{"formula": "PtMgIn", "sg": "F-43m", "xc": "r2SCAN", "mass density [g cm⁻³]": 8.795, "average nearest-neighbor distance [Å]": 2.736, "mean interatomic distance between indium and its 4 nearest neighbouring atoms [Å]": 2.736, "mean interatomic distance between magnesium and its 4 nearest neighbouring atoms [Å]": 2.736}
{"formula": "Al1 B3 P4", "sg": "Cm, monoclinic", "xc": "r2SCAN", "mass density [g cm⁻³]": 2.760, "average nearest-neighbor distance [Å]": 2.025, "unit-cell parameter a [Å]": 12.63, "unit-cell edge length b [Å]": 3.334, "cell parameter along the c axis [Å]": 5.887, "cell angle beta (conventional cell) [deg]": 117.2}